DFT results

NaGaAs (space group C2/m), (001) surface, 14.2 Å film | rVV10 (remark: doubtful: it includes the strain energy of another functional's geometry) | γ_surf: 0.33 J/m²